crystal; symmetry; system; theory; remark; result
zinc-blende GeSi; F-43m; Ag on Ge's site; r²SCAN; -; "Ag–Si nearest-neighbour bond length for charge 0 2.38 angstrom; Ag displacement from the ideal lattice site, charge state 0 0.09 angstrom; Ag–Si nearest-neighbour bond length for charge -1 2.36 angstrom; Ag displacement from the ideal lattice site, charge state -1 0.05 angstrom; Ag–Si nearest-neighbour bond length for charge -2 2.35 angstrom; Ag displacement from the ideal lattice site, charge state -2 0.02 angstrom"
4H-silicon carbide; P63mc; Ag_C defect, on the 2b site with 4 Si neighbours at a mean 1.88 Å; DD-RSH-CAM; -; "Ag–Si nearest-neighbour bond length for charge 0 2.32 angstrom; Ag displacement from the ideal lattice site, charge state 0 0.44 angstrom; Ag–Si nearest-neighbour bond length for charge -1 2.29 angstrom; Ag displacement from the ideal lattice site, charge state -1 0.37 angstrom"
tetragonal ordered Ge0.25Si0.75; P-4m2; Ag_Si defect, an ordered alloy, on the 2g site with 2 Si + 2 Ge neighbours at a mean 2.38 Å; r²SCAN; this charge state isn't settled; "Ag–Si nearest-neighbour bond length for charge +1 2.46 angstrom; Ag displacement from the ideal lattice site, charge state +1 0.07 angstrom"
diamond cubic Si; Fd-3m; interstitial Ag; HSE; -; Ag–Si nearest-neighbour bond length for charge +1 2.48 angstrom